PBEsol gives Na2HOBr (P21/m) a formation energy of -1.5 eV/atom.
sX-LDA gives HgSbP (P3m1) a volume of 27 Å³/atom.
DSH gives ordered In0.625Al0.375N (Cm) a theoretical band gap of 1.9 eV.
revTPSS predicts that LaPt4Pd (F-43m) has a volume of 18 Å³/atom.
PBEsol predicts that Rh2PtCu2Al3 (Cmm2) has a resistivity at 300 K of 17 μΩ cm.
r2SCAN gives ScLiS2 (P3m1) a lowest optical phonon at the zone centre (negative if imaginary) of 165.6 cm⁻¹, a mean electronic relative permittivity of 5.418, a long-wavelength refractive index (mean over directions) of 2.328 and a birefringence (extraordinary less ordinary index) of -0.421.
r2SCAN predicts that Ga2GeSe (I-42d) has a lowest optical phonon at the zone centre (negative if imaginary) of 69.68 cm⁻¹.
MS0 gives Zr2TiS2Se4 (P-3m1) (remark: doubtful: it includes the strain energy of another functional's geometry) a formation energy of -1.4 eV/atom.